When trigonal Hf1 O1 Ti1 in P3m1 is calculated with PBEsol, the electrical resistivity due to phonon scattering at 300 K along the least resistive direction is 13.37 μΩ cm, the maximum-to-minimum directional resistivity ratio is 2.55, the electron-phonon resistivity at 77 K in the Ziman approximation is 2.15 μΩ cm, the phonon-limited (1/ρ)(dρ/dT) at T = 300 K is 0.41 % per K, the Drude scattering time τ at 300 K is 14.2 fs and the Drude plasma frequency ω$_{p}$ from PBEsol is 3.92 eV.

When tetragonal Ga1 Hf2 in I4/mcm is calculated with PBEsol, the electrical resistivity due to phonon scattering at 300 K along the least resistive direction is 20.74 μΩ cm, the maximum-to-minimum directional resistivity ratio is 2.22, the electron-phonon resistivity at 77 K in the Ziman approximation is 6.25 μΩ cm, the phonon-limited (1/ρ)(dρ/dT) at T = 300 K is 0.35 % per K, the Drude scattering time τ at 300 K is 8.5 fs and the Drude plasma frequency ω$_{p}$ from PBEsol is 4.20 eV.

We ran r2SCAN on hexagonal As1 La1 Ni1 in P$\bar{6}$m2 and found that its electrical resistivity due to phonon scattering at 300 K along the least resistive direction is 49.35 μΩ cm, its maximum-to-minimum directional resistivity ratio is 1.90, its ρ$_{ph}$(77 K) from Ziman's formula with r2SCAN is 10.45 μΩ cm, its temperature coefficient of resistivity (TCR) due to electron-phonon scattering at 300 K, calculated with r2SCAN is 0.35 % per K, its Drude relaxation time at 300 K (r2SCAN) is 15.3 fs and its r2SCAN plasma frequency is 2.34 eV.

When tetragonal Al5 Ni1 Sc1 in P4/mmm is calculated with PBEsol, the electrical resistivity due to phonon scattering at 300 K along the least resistive direction is 7.63 μΩ cm, the maximum-to-minimum directional resistivity ratio is 2.35, the electron-phonon resistivity at 77 K in the Ziman approximation is 0.85 μΩ cm, the phonon-limited (1/ρ)(dρ/dT) at T = 300 K is 0.40 % per K, the Drude scattering time τ at 300 K is 20.6 fs and the Drude plasma frequency ω$_{p}$ from PBEsol is 5.01 eV.

We ran PBEsol on cubic Ga2 Rh1 Tc1 in Fm$\bar{3}$m and found that its electrical resistivity due to phonon scattering at 300 K along the least resistive direction is 22.47 μΩ cm, its maximum-to-minimum directional resistivity ratio is 1.00, its electron-phonon resistivity at 77 K in the Ziman approximation is 4.30 μΩ cm, its phonon-limited (1/ρ)(dρ/dT) at T = 300 K is 0.35 % per K, its Drude scattering time τ at 300 K is 5.7 fs and its Drude plasma frequency ω$_{p}$ from PBEsol is 6.20 eV.

We ran PBEsol on TiP-type HfP in P6$_{3}$/mmc and found that its electrical resistivity due to phonon scattering at 300 K along the least resistive direction is 21.04 μΩ cm, its maximum-to-minimum directional resistivity ratio is 1.57, its electron-phonon resistivity at 77 K in the Ziman approximation is 3.55 μΩ cm, its phonon-limited (1/ρ)(dρ/dT) at T = 300 K is 0.38 % per K, its Drude scattering time τ at 300 K is 19.6 fs and its Drude plasma frequency ω$_{p}$ from PBEsol is 3.23 eV.

When MgIr4Al3 in Im-3m is calculated with PBEsol, the electrical resistivity due to phonon scattering at 300 K along the least resistive direction is 1.66 μΩ cm, the maximum-to-minimum directional resistivity ratio is 1.00, the electron-phonon resistivity at 77 K in the Ziman approximation is 0.23 μΩ cm, the phonon-limited (1/ρ)(dρ/dT) at T = 300 K is 0.39 % per K, the Drude scattering time τ at 300 K is 84.0 fs and the Drude plasma frequency ω$_{p}$ from PBEsol is 5.91 eV.

We ran PBEsol on trigonal Al2 Si2 Y1 in P$\bar{3}$m1 and found that its electrical resistivity due to phonon scattering at 300 K along the least resistive direction is 10.06 μΩ cm, its maximum-to-minimum directional resistivity ratio is 9.34, its electron-phonon resistivity at 77 K in the Ziman approximation is 1.82 μΩ cm, its phonon-limited (1/ρ)(dρ/dT) at T = 300 K is 0.39 % per K, its Drude scattering time τ at 300 K is 15.6 fs and its Drude plasma frequency ω$_{p}$ from PBEsol is 4.68 eV.

We ran PBEsol on orthorhombic Ni1 Y1 in Cmcm and found that its electrical resistivity due to phonon scattering at 300 K along the least resistive direction is 14.50 μΩ cm, its maximum-to-minimum directional resistivity ratio is 2.42, its electron-phonon resistivity at 77 K in the Ziman approximation is 3.62 μΩ cm, its phonon-limited (1/ρ)(dρ/dT) at T = 300 K is 0.35 % per K, its Drude scattering time τ at 300 K is 12.8 fs and its Drude plasma frequency ω$_{p}$ from PBEsol is 4.39 eV.

When B2 MgAg in Pm-3m is calculated with PBEsol, the electrical resistivity due to phonon scattering at 300 K along the least resistive direction is 3.74 μΩ cm, the maximum-to-minimum directional resistivity ratio is 1.00, the electron-phonon resistivity at 77 K in the Ziman approximation is 0.73 μΩ cm, the phonon-limited (1/ρ)(dρ/dT) at T = 300 K is 0.35 % per K, the Drude scattering time τ at 300 K is 18.1 fs and the Drude plasma frequency ω$_{p}$ from PBEsol is 8.52 eV.

When orthorhombic Cs1 Cu4 P2 in Cmmm is calculated with PBEsol, the electrical resistivity due to phonon scattering at 300 K along the least resistive direction is 14.59 μΩ cm, the maximum-to-minimum directional resistivity ratio is 14.91, the electron-phonon resistivity at 77 K in the Ziman approximation is 4.14 μΩ cm, the phonon-limited (1/ρ)(dρ/dT) at T = 300 K is 0.36 % per K, the Drude scattering time τ at 300 K is 11.4 fs and the Drude plasma frequency ω$_{p}$ from PBEsol is 4.26 eV.

When TlTa2Se4 in P-3m1 is calculated with PBEsol, the electrical resistivity due to phonon scattering at 300 K along the least resistive direction is 92.70 μΩ cm, the maximum-to-minimum directional resistivity ratio is 4.53 and the electrical resistivity of a square nanowire 8 nm wide at 300 K is 111.0 μΩ cm.

When hexagonal Cu1 La1 Zn4 in P$\bar{6}$m2 is calculated with r2SCAN, the electrical resistivity due to phonon scattering at 300 K along the least resistive direction is 18.43 μΩ cm, the maximum-to-minimum directional resistivity ratio is 1.45, the ρ$_{ph}$(77 K) from Ziman's formula with r2SCAN is 4.35 μΩ cm, the temperature coefficient of resistivity (TCR) due to electron-phonon scattering at 300 K, calculated with r2SCAN is 0.35 % per K, the Drude relaxation time at 300 K (r2SCAN) is 9.3 fs and the r2SCAN plasma frequency is 4.75 eV.

When Lu2ThS in R-3m is calculated with PBEsol, the electrical resistivity due to phonon scattering at 300 K along the least resistive direction is 32.21 μΩ cm, the maximum-to-minimum directional resistivity ratio is 1.14, the electron-phonon resistivity at 77 K in the Ziman approximation is 7.17 μΩ cm, the phonon-limited (1/ρ)(dρ/dT) at T = 300 K is 0.34 % per K, the Drude scattering time τ at 300 K is 7.7 fs and the Drude plasma frequency ω$_{p}$ from PBEsol is 4.34 eV.

When cubic Ca1 Zn1 in Pm$\bar{3}$m is calculated with PBEsol, the electrical resistivity due to phonon scattering at 300 K along the least resistive direction is 14.85 μΩ cm, the maximum-to-minimum directional resistivity ratio is 1.00 and the electrical resistivity of a square nanowire 8 nm wide at 300 K is 22.4 μΩ cm.

We ran PBEsol on tetragonal Ag7 Mg1 in I4/mmm and found that its electrical resistivity due to phonon scattering at 300 K along the least resistive direction is 2.75 μΩ cm, its maximum-to-minimum directional resistivity ratio is 1.15 and its electrical resistivity of a square nanowire 8 nm wide at 300 K is 13.1 μΩ cm.